1. NbV₃Cr₄Al₄ (P3̄m1, #164), double counting: fixed, bands: r2scan, kelvin: 600: r²SCAN+DMFT at 600 K with a fixed double counting, paramagnetic charge gap of the paramagnetic DMFT solution 0.0 eV, largest long-lived local moment along one axis in paramagnetic DMFT 1.33 μB, largest single-axis instantaneous local moment from dynamical mean-field theory 2.40 μB
2. Fe3Co4Ga (Im-3m), double counting: fixed, bands: pbesol, kelvin: 600: PBEsol+DMFT at 600 K with a fixed double counting, paramagnetic charge gap of the paramagnetic DMFT solution 0.0 eV, largest long-lived local moment along one axis in paramagnetic DMFT 2.47 μB, largest single-axis instantaneous local moment from dynamical mean-field theory 2.71 μB
3. HfZrTi₂Mn₈ (R3m, #160), u: 5.6, double counting: fixed, bands: r2scan, kelvin: 600: r²SCAN+DMFT at 600 K with U = 5.6 eV and a fixed double counting, paramagnetic charge gap of the paramagnetic DMFT solution 0.0 eV, largest long-lived local moment along one axis in paramagnetic DMFT 1.00 μB, largest single-axis instantaneous local moment from dynamical mean-field theory 2.30 μB
4. MnTiN (P4/nmm), double counting: following, bands: pbesol, kelvin: 600: PBEsol+DMFT at 600 K, paramagnetic charge gap of the paramagnetic DMFT solution 0.0 eV, effective mass enhancement from dynamical mean-field theory 3.30, Sommerfeld coefficient γ per formula unit from DMFT 18.2 mJ/(mol K²), largest long-lived local moment along one axis in paramagnetic DMFT 1.80 μB, largest single-axis instantaneous local moment from dynamical mean-field theory 2.67 μB